Compound  Symmetry  Method  Volume per atom [Å^3/atom]
sodium barium arsenide NaBaAs  P6₃/mmc  DFT-HSE06  30.9